Simulation summary

r2SCAN+U run on triclinic BaCo2F8Zn in P-1 finished: average electron effective mass = 0.98 m_0
r²SCAN run on Sc12In3Al in P4/mmm finished: density of electronic states at εF = 0.63 per eV per atom
r²SCAN run on orthorhombic Nb6TaZn in Amm2 finished: mean atoms-in-molecules (AIM) charge on Ta = 0.04 e, mean atoms-in-molecules (AIM) charge on Nb = 0.12 e, mean atoms-in-molecules (AIM) charge on Zn = -0.74 e
r2SCAN+rVV10 run on Ba6Bi2AsS in P21/c finished: absolute value of eQV_zz/h at the arsenic nucleus = 26.9 MHz, highest As NQR frequency = 15.5 MHz, S-site Vzz = -1.44 ×10²¹ V/m², electric field gradient asymmetry η at the sulfur nucleus = 0.93, absolute value of eQV_zz/h at the sulfur nucleus = 2.41 MHz, highest S NQR frequency = 1.37 MHz
r²SCAN run on Ge-fresnoite (barium titanium germanate) in P4bm finished: modulus of rigidity (G) = 14.3 GPa, Young modulus = 40.4 GPa, Poisson's ratio σ = 0.41, mass density = 4.80 g/cc, B = 72.6 GPa, elastic anisotropy index Aᵁ = 58; vs measured: density = 4.89 g/cm³ (fresnoite type, powder, X-ray)
r²SCAN run on Sr5InGa5 in P-6m2 finished: resistivity × MFP, worst axis = 31.0 ×10⁻¹⁶ Ω m²
r²SCAN run on Zr2NiPd in Amm2 finished: modulus of rigidity (G) = 38.6 GPa, Young modulus = 107 GPa, Poisson's ratio σ = 0.38, mass density = 8.08 g/cc, B = 147 GPa, elastic anisotropy index Aᵁ = 3.2
r2SCAN+rVV10 run on triclinic C12H28N6NiS2 in P-1 finished: hole effective mass at 16° from [1−11] = 2.9 m_0, hole effective mass at 19° from [1−1−1] = 4.3 m_0, hole effective mass at 20° from the normal to the bc plane = 12 m_0